Calculated properties

Calculations on Ge2 Mo5 Ti1 (P-4m2) (at p = 12 GPa) with PBEsol yield a calculated bandgap of 0.00 eV.